- H-covered Si(001)-2×1, reaction Si3H8(g) + H* → Si2H5* + SiH4(g) (exchange with a surface group; the molecule's Si atom gives one of its own H atoms to the leaving group, and takes the surface's) at a surface Si atom, 2.36 nm² cell: r²SCAN+rVV10 zero-point vibrational contribution to the activation energy out of the adsorbed precursor state -0.03 eV, ZPE correction to the apparent activation barrier, measured from the separated reactants 0.00 eV, ZPE shift of the initial-state adsorption energy (before reaction) 0.04 eV, ZPE contribution to the overall reaction energy, with reactants and products both at infinite separation -0.01 eV